transition-state theory on HSE06-D3(BJ)//r2SCAN+rVV10 gives the reaction O-[C3H9Si]* + Hf(NO3)4 → O-Hf(NO3)3* + [C3H9Si]NO3 at a full inhibitor layer of (dimethylamino)trimethylsilane (bound by SiMe3(NMe2) + H* → SiC3H9* + C2H7N; 2.5 per nm²), less one molecule per cell, on amorphous HfO2 with 6.7 OH per nm² (1.19 nm² cell, gas at 10 Pa) (remark: not checked against measurements; one patch of a glass that a learned potential made; with estimated vibrations) a log10 of the net rate per site in s⁻¹, ignoring competing reactions (150 °C) of -12.4, a log10 of the net rate per site in s⁻¹, ignoring competing reactions (250 °C) of -7.6 and a log10 of the net rate per site in s⁻¹, ignoring competing reactions (350 °C) of -5.9.